Calculated properties

tetragonal Hf2LiNZr in P4/mmm
functional: PET-OMat-S (machine-learned potential)
lowest optical phonon at the zone centre (negative if imaginary): 112.6 cm⁻¹

Ga2AlB2Sb5 in R3m
functional: PET-OMat-S (machine-learned potential)
lowest optical phonon at the zone centre (negative if imaginary): 35.79 cm⁻¹